compound & space group & case & theory & remark & result \\
\hline
electron attachment to an isolated Al(SiH3)3 molecule with dissociation into neutral Al(SiH3)2 and the SiH3⁻ anion & - & - & ωB97M-V//ωB97X-D3(BJ) & not checked against measurements & thermodynamic energy threshold E_thr at 0 K 1.45 eV \\
TiC (titanium monocarbide) & Fm-3m & bound B–vacancy pair, with the vacancy on the Ti site,, B coordinated to 4 C, host C in off-lattice positions & RPBE on rescaled r2SCAN geometries & not checked against measurements; the lone vacancy reconstructs, with host C displaced off the lattice sites & binding energy of interstitial boron to the vacancy excluding ZPE (positive for attraction) 2.45 eV; energy released when the vacancy captures an interstitial B atom (positive if exothermic, with r²SCAN zero-point correction) 2.47 eV \\
amorphous 4:1:1 indium-gallium-zinc oxide & - & In atom (neighbours O at 2.06, 2.14, 2.14, 2.25 and 2.27 Å; H at 1.95 Å; nearest metal In at 3.20 Å; 1.95 Å from the defect) at an O vacancy holding two H (charge 0; as two H on metals; the missing O was bonded to 3 In and 1 Zn; nearest metals In at 2.1 Å, In at 2.1 Å, In at 2.1 Å, In at 3.3 Å and In at 3.8 Å) & r2SCAN & not checked against measurements; a learned potential made the glass; includes a lasting rearrangement of the glass; with the core hole its sign may differ & ΔEB(In 1s, initial state) with respect to the pristine-film In average -0.44 eV; initial-state contribution to the In 1s binding energy shift, referenced to the same atom with no defect present 0.36 eV \\
a shorted capacitor of wurtzite Al0.67Sc0.33N (0001) between Al(111) electrodes & - & 8 cation planes thick, ordered alloy with zigzag chains of the rarer cation, fcc Al strained to fit the film, abrupt single-domain model, with 1/3 H added for each outermost cation at its top interface & PBEsol with a finer k-mesh on r2SCAN+rVV10 geometries & not checked against measurements; an electrode reconstructed & excess energy of the P↑ state over the P↓ state -0.01 J m⁻² \\
a-HfO2-coated a-SiO2 & - & O atom (bonded to 1 Si at 1.62 Å and 2 Hf at 2.13 to 2.32 Å; 2.4 Å from the defect's centre; 1.0 Å into the amorphous HfO2 from the interface) at an O vacancy (charge 0; 2.7 Å into the amorphous HfO2 from the interface) in a stack & HSE06 & one small model of the interface & q_IAO(O) in the ground state -0.86 e \\
breakup of the free negative ion Si(CF3)Cl3⁻ into Si(CF3)Cl2 and Cl⁻ fragments & - & - & ωB97M-V//ωB97X-D3(BJ) & not checked against measurements & D(0 K) 2.07 eV \\
one Na atom on a free-standing pristine ZrS2 monolayer with the octahedral 1T structure & - & where the adatom comes to rest & r2SCAN+rVV10 & this method missed its lab check & normal distance to the central plane of the 2D layer 3.24 angstrom \\
gaseous IrOCl & - & name: chlorooxoiridium & B2GP-PLYP-D3(BJ)//ωB97X-D3(BJ) & not checked against measurements; a ground state's spin is unsure; spin-contaminated & adiabatic electron affinity (AEA) 2.42 eV; VDE of the anion 2.73 eV \\
antipolar Pbca phase of Hf0.5Zr0.5O2 & - & epitaxially strained to the (001) plane of the polar phase at 0% biaxial strain, in its own lowest-energy orientation, single Hf16Zr16O64 SQS & HSE06 on r2SCAN+rVV10 geometries & not checked against measurements & energy relative to the polar orthorhombic Pca2_1 film -9.0 meV per formula unit \\
InGaZnO4 (amorphous) & - & H atom (neighbours Zn at 1.70 Å (which has 3 O), Zn at 1.73 Å (3 O); nearest O at 2.63 and 2.65 Å) with the most spin in its sphere at interstitial H (charge 0; as H on metal; nearest metals Zn at 1.7 Å, Zn at 1.7 Å, Ga at 3.1 Å, Ga at 3.2 Å and Zn at 3.4 Å) & r2SCAN & a learned potential made the glass; the structure isn't a minimum in HSE06; this form is never the stable one in HSE06 & l = 0 component of the spin population in the atom's PAW augmentation sphere 0.103 electrons \\
gas-phase reaction MoOCl4 + C6H5OH → MoO(OC6H5)Cl3 + HCl & - & second reactant: a molecular model of a phenolic hydroxyl; surface modeled: an oxidised carbon mask, or a resist & transition-state theory with Eckart tunneling on PBE0-D3(BJ)//ωB97X-D3(BJ) & not checked against measurements & log10 of the high-pressure-limit rate constant (cm³ molecule⁻¹ s⁻¹) at 100 °C -16.6; log10 of the high-pressure-limit rate constant (cm³ molecule⁻¹ s⁻¹) at 200 °C -16.3; log10 of the high-pressure-limit rate constant (cm³ molecule⁻¹ s⁻¹) at 300 °C -16.2; log10 of the high-pressure-limit rate constant (cm³ molecule⁻¹ s⁻¹) at 400 °C -16.0 \\
MoP (molybdenum monophosphide) & P-6m2 & unsupported nanowire of diameter 1.21 nm with its axis along [2-1-10], made, 26 atoms per unit cell, composition Mo13P13 & r2SCAN & magnetic here, unlike the bulk, perhaps spuriously; functionals differ widely on its moments & density of states at the Fermi level 0.533 states/(eV atom) \\